When CuAl4GaO8 (copper aluminum gallium oxide) (R3m, No. 160) is calculated with hybrid DFT (HSE06) (remark: doubtful: it includes the strain energy of another functional's geometry), the energy relative to the composition-weighted average of CuGa5O8 and CuAl5O8 in their F-43m forms is 15.76 meV per atom.